* orthorhombic tridymite (silicon(IV) oxide) in C222₁, No. 20, (110) facet, 4.4 Å film: DFT (PBE) electron affinity χ 2.97 eV; vs measured: SiO2 (phase not stated): electron affinity = 0.9 eV
* Pt₈Si₃Ge in P4/mmm, No. 123: DFT (PBE) calculated density 14.74 g/cm^3, mean nearest-neighbour distance 2.496 Å, a-axis length 5.623 Å, cell length c 6.121 Å, average distance between Si and its 8 nearest neighbours 2.497 Å, average distance between Ge and its 8 nearest neighbours 2.545 Å
* lead metagermanate in C2/m, No. 12, neutral H in an interstitial position, 30-atom cell, from the pure elements: DFT (r2SCAN) (remark: doubtful: it includes the strain energy of another functional's geometry) energy of formation 0.21 eV
* LiH₂OCl in Cmcm, No. 63: DFT (PBEsol) static dielectric constant κ 9.4
* AlGaTe₂, 2D slab: DFT (r2SCAN) valence band maximum below the vacuum level 5.16 eV
* BaMg₄Si₃ in P4/mmm, No. 123, neutral vacancy on the Si sublattice (8-fold site), 32-atom cell, from the pure elements: PBE+D4 (remark: doubtful: it includes the strain energy of another functional's geometry) energy of formation 1.92 eV
* PdNiSi₂ in Pmn2₁, No. 31: MACE-MPA-0 (machine-learned potential) incompressibility 159 GPa
* MgBi₂TiS₆ in R3, No. 146, Cd replacing Bi (site 2 of 2), 1 in 6: LAK (remark: doubtful) net spin magnetic moment per cell 0.333 Bohr magnetons, maximum local spin moment 0.030 Bohr magnetons
* Fe₃Co₂Al in P4/mmm, No. 123, neutral vacancy on the Fe sublattice (8-fold site), 24-atom cell: DFT (PBEsol) mean density of states in a window of roughly ±0.4 eV centred on EF 0.795 states/eV per atom, spin polarisation near the Fermi level -47.82 %, net spin magnetic moment per cell 37.52 Bohr magnetons, maximum local spin moment 2.721 Bohr magnetons
* VNbO₄ in I4₁md, No. 109, neutral vanadium-on-Nb antisite defect, 36-atom cell: DFT (PBEsol) mean density of states in a window of roughly ±0.4 eV centred on EF 0.422 states/eV per atom, spin polarisation near the Fermi level 80.68 %, net spin magnetic moment per cell 12 Bohr magnetons, maximum local spin moment 1.289 Bohr magnetons
* PbMg5Te2Se4 in Cm: DFT (r2SCAN) enthalpy of formation -1.13 eV/atom
* rock salt tantalum(IV) carbide(001), 13.3 Å film: PET-OMAD-S (machine-learned potential) surface energy per unit area 1.61 J/m²; vs measured: TaC (phase not stated): mean surface energy = 1.29 J/m² (1373 K)
* Cd4S3Te in Pmm2: Stillinger-Weber (force field) incompressibility 56 GPa
* MgGeBr₆ in R3, No. 146: SevenNet-0+D3(BJ) (machine-learned potential) VRH shear modulus G 5.78 GPa, VRH-averaged elastic modulus E 15.04 GPa, C11 32.90 GPa, C12 12.53 GPa, C13 3.89 GPa, C33 16.45 GPa
* dirhodium phosphide in Fm3̄m, No. 225: DFT (PBEsol) a-axis length 5.483 Å; vs measured: a = 5.51 Å (fluorite type)
* Mo3Sb7 in Im-3m, Pb substituting for Sb (7-fold site), 1 in 28: DFT (r2SCAN) (remark: doubtful) mean density of states in a window of roughly ±0.4 eV centred on EF 0.730 states/eV per atom
* hexagonal tantalum disilicide(0001), 4.4 Å film: DFT-LDA surface energy per unit area 2.48 J/m²
* TiVO₄ in P4̄2₁m, No. 113: PBE+U magnetic moment 0.17 μ_B/atom
* WMoO₆ in Pmn2₁, No. 31: rev-vdW-DF2 hole effective mass mh* harmonically averaged over directions 1.850 mₑ
* C49 zirconium disilicide(001), 5.5 Å film: DFT-LDA mean density of states in a window of roughly ±0.2 eV centred on EF 0.527 states/eV per atom
* GaAl₂P₃(112̄0) in P3m1, No. 156, 3.9 Å film: DFT (PBEsol) surface energy per unit area 0.77 J/m²
* PbSb2O6-type SrSb2O6 in P-31m, (10-11) surface, 10.5 Å film: HSE06@PBE valence band maximum below the vacuum level 8.28 eV
* Sr2SnS4 in Ama2, neutral Sr vacancy (7-fold site), 28-atom cell: HSE03 computed maximum gap around the Fermi energy 2.380 eV, computed E_LUMO − E_HOMO 2.380 eV
* Li₄AgCuSb₂(112̄0) in R3m, No. 160, 9.2 Å film: vdW-DF-C09 electron affinity χ 3.11 eV